DFT results

r2SCAN with a full core hole predicts that an O atom (neighbours Ga at 1.83 Å (which has 4 O), Ga at 1.89 Å (5 O), Zn at 1.97 Å (5 O)) in a-In–Ga–Zn–O with cation ratio In:Ga:Zn = 3:1:1 (undefected host, quenched structure no. 4, broadening width 1 eV, energies corrected to reproduce the experimental peak in ZnO) (remark: not checked against measurements; a learned potential made the glass) has an O K-edge XAS peak cross-section (1st of 2 peaks) of 1.37 Mb and an O K-edge XAS intensity at the top of peak 2 of 2 (as a cross section) of 1.33 Mb.

HSE06 on r2SCAN geometries gives an O atom (bonded to 3 In at 2.08 to 2.13 Å) in amorphous In-Ga oxide (In:Ga = 3:1) (defect-free, quenched sample 2) (remark: such values missed their lab check; a learned potential made the glass) a ¹⁷O quadrupolar coupling constant C_Q of 5.19 MHz.

ωB97X-D3(BJ) gives the reactant complex of the gas-phase reaction Zr(N(CH3)2)4 + SiH3NHSiH3 → Zr(N(SiH3)2)(N(CH3)2)3 + HN(CH3)2 (singlet; second reactant: a molecular model of an imide bridge; surface modeled: silicon nitride) an entropy difference ΔS vs. free reactants (298 K, 1 bar) of -237.1 J/(mol K), a nitrogen–silicon interatomic distance for the additional bond joining the reactants of 2.03 Å, a Mayer bond order of the additional N–Si bond between the two reactants of 0.55 and a net Hirshfeld charge on the first reactant moiety of 0.14 e.

r2SCAN gives an O atom (bonded to 2 Ga and 1 Zn; 3.09 Å from the defect) at an O vacancy holding one H (charge +1; as H on metal; the missing O was bonded to 2 In, 1 Ga and 1 Zn; nearest metals Ga at 1.8 Å, Zn at 2.2 Å, In at 2.6 Å, In at 2.8 Å and Ga at 3.3 Å) in amorphous InGaZnO4 (cooled at 270 K/ps) (remark: such values missed their lab check; a learned potential made the glass) a ¹⁷O quadrupolar coupling constant C_Q of 5.20 MHz and an asymmetry parameter η of the electric field gradient tensor of 0.45.

ωB97M-V//ωB97X-D3(BJ) gives the gas-phase dissociative electron attachment e⁻ + RuF3 → RuF2⁻ + F (remark: not checked against measurements) a reaction threshold energy from thermochemistry at 0 K of 1.18 eV.

rev-vdW-DF2 predicts that the step NH3* + O* → NH2* + OH* on Rh(111) with a preadsorbed O coverage of 9.9 nm⁻² (in-plane cell area 1.01 nm²) (remark: not checked against measurements; the layer rearranges into a higher form than its reference, and a lower one may exist; the search may have missed a lower arrangement of the layer) has a ΔrE for separately adsorbed species of 0.62 eV.

B3LYP-D4/C-PCM gives OH⁻-induced splitting of Si(NH2)3-NHSi(CH3)3 (SiCN model cluster) at its Si–N bond under aqueous conditions (plus 3 explicit H2O, etchant conc. 1 M, proceeding associatively) (remark: this method missed its lab check; ωB97M-V's Si-N barriers are far below those from measured etch rates) a Gibbs free energy at 25 °C of the upper point relative to the lower point (points taken from the ωB97M-V barrier) of 85.9 kJ/mol.

r2SCAN+rVV10 gives a C atom (in C4H11NSi; bonded to 2 H, N and C) of the adsorbed product of the step N-SiH2(NEt2)* + H → N-SiH2(NEtCHMe)* + H2 (earlier: SiH2(NEt2)2 binds at N-H and loses NEt2 as HNEt2) on (0001)-oriented β-Si3N4 with surface concentrations of 6.0 × 10¹⁴ NH2/cm² and 6.0 × 10¹⁴ NH/cm² (at a coverage of 0.67/nm²) (remark: the product may have lower forms) a C–H bond length of 1.09 Å, a C–N bond length of 1.46 Å, a C–C bond length of 1.52 Å and a height along the surface normal, measured from the adsorbate-free slab's topmost heavy atom of 2.5 Å.